Task: estimate the MS-PBEl result for the (101) surface plane of HfTaAg in P4/nmm, No. 129 (film thickness 12.8 Å).
Answer: density of states within about 0.2 eV of the Fermi level 0.935 states/eV per atom

Q: What does r2SCANh give for AgIn3P2Se2 in P-4m2, No. 115?
A: The calculated widest gap near the Fermi level is 1.011 eV and the calculated gap between filled and empty levels is 1.011 eV.